Q: What does GGA-PBEsol give for a neutral As antisite on the B site (As_B) (next to 6 B) in boron subarsenide (B6As) (As-rich environment, 56 atoms per supercell)?
A: The formation energy E_f is 4.25 eV.

Q: What does PET-MAD-S 1.6 (machine-learned potential) give for a neutral vacancy on the Si sublattice (V_Si) in TaSiC2 (#186) (32-atom supercell, referenced to the pure elements)?
A: The formation energy E_f is 4.19 eV.

Q: What does SevenNet-0 (machine-learned potential) give for a neutral Pt antisite on the Cu site (Pt_Cu) in L1₁-ordered PtCu (Pt-rich environment, 32 atoms per supercell)?
A: The formation energy E_f is 0.04 eV.

Task: estimate the GGA-PBE result for a neutral vacancy on the O sublattice (V_O) (site 3 of 4) in CaGa4O7 (#15) (24-atom supercell, referenced to the pure elements).
Answer: formation energy E_f 4.13 eV

Q: What does PET-MAD-S 1.6 (machine-learned potential) give for a neutral W self-interstitial (W_i) in WZrS4 (#187) (24-atom supercell, referenced to the pure elements) (remark: doubtful: it includes the strain energy of another functional's geometry)?
A: The formation energy E_f is 0.87 eV.

Q: What does PET-MAD-S 1.6 (machine-learned potential) give for a neutral vacancy on the W sublattice (V_W) (site 2 of 3) in ordered W0.75Mo0.25Te2 (#25) (24-atom supercell, referenced to the pure elements) (remark: doubtful: it includes the strain energy of another functional's geometry)?
A: The formation energy E_f is 2.16 eV.

Q: What does MACE-MPA-0 (machine-learned potential) give for a neutral W antisite on the Mo site (W_Mo) (site 1 of 2) in ordered W0.25Mo0.75Se2 (#187) (36-atom supercell, referenced to the pure elements) (remark: doubtful: it includes the strain energy of another functional's geometry)?
A: The formation energy E_f is 0.38 eV.

Task: estimate the LDA result for a neutral Se self-interstitial (Se_i) in Sn2GeSeTe2 (#156) (24-atom supercell, referenced to the pure elements).
Answer: formation energy E_f 1.76 eV

Q: What does r²SCAN give for a neutral In-on-Al antisite (site 1 of 2) in In3Al2As5 (R3m) (40-atom cell, from the pure elements)?
A: The formation energy E_f is 0.35 eV.

Task: estimate the r²SCAN result for a neutral Ni antisite on the Co site (Ni_Co) in Co3NiFe8 (#221) (24-atom supercell, referenced to the pure elements) (remark: doubtful: it includes the strain energy of another functional's geometry).
Answer: formation energy E_f -0.07 eV

Task: estimate the GGA-PBE result for a neutral Te antisite on the Hg site (Te_Hg) in ordered HgS0.5Te0.5 (#115) ((001) biaxial strain ε = -0.5%, 32-atom cell, relative to the pure elements).
Answer: formation energy E_f 1.59 eV

Task: estimate the LDA result for a neutral vacancy on the Al sublattice (V_Al) in InGa2AlO6 (#146) (40-atom supercell, referenced to the pure elements).
Answer: formation energy E_f 12.80 eV